With DFT-HSE06, we obtain for VSr$_{3}$PO$_{8}$ (space group R3m) (remark: doubtful: it includes the strain energy of another functional's geometry) an energy of mixing from Sr3V2O8 and Sr3P2O8 in the R-3m structure of 9.638 meV/atom.